Calculated properties

Bi2HgS4 in C2/m was studied in r2SCAN+rVV10, where its E_exf per unit area equals 26.7 meV/Å² and its exfoliation energy per unit area without the van der Waals term equals 13.8 meV/Å².
FeOBr in Pmmn was studied in r2SCAN+rVV10, where its E_exf per unit area equals 16.3 meV/Å² and its exfoliation energy per unit area without the van der Waals term equals 3.3 meV/Å².
Within r2SCAN+D4, 1T-ZrTe2 in P-3m1 is found to have an E_exf per unit area of 15.9 meV/Å².
ZrTeI in Pmn21 was studied in r2SCAN+rVV10, where its E_exf per unit area equals 17.3 meV/Å².